DFT-PBE gives Co$_{3}$Fe (P-3m1) (P-3m1 chemical order, 25% hetero-pairs) a formation energy of 0.04 eV per atom. PET-OMat-S (machine-learned potential) gives Cr2AlNbSe6 (R3) a formation energy of -0.62 eV per atom. PBE+U predicts that AlCoO$_{6}$Sr$_{3}$ (R-3c) has a formation energy of -2.80 eV per atom. DFT-r2SCAN predicts that B1 CZr has a formation energy of -1.07 eV per atom. Measurements on it find a formation enthalpy of -48.5 kcal/mol (298 K). DFT-PBE gives GaIn$_{5}$Sb$_{6}$ (P3m1) a formation energy of -0.11 eV per atom. DFT-PBE gives Hf2NbO6 (P-3m1) (remark: doubtful: it includes the strain energy of another functional's geometry) a formation energy of -3.07 eV per atom. DFT-PBEsol gives CdTe$_{2}$Zn (P6$_{3}$mc) (remark: doubtful: it includes the strain energy of another functional's geometry) a formation energy of -0.35 eV per atom. DFT-PBE predicts that HfZr3S8 (P-4m2) has a formation energy of -1.34 eV per atom.